DFT results

potassium cuprate(III) (#63), (100) facet, KCuO2 termination above KCuO2, from the bulk band edges
functional: r²SCAN
conduction band minimum below the vacuum level: 3.20 eV

calcite-type indium borate(01-12) surface, half a layer of BO termination above O, from the bulk band edges
functional: r²SCAN
conduction band minimum below the vacuum level: 4.80 eV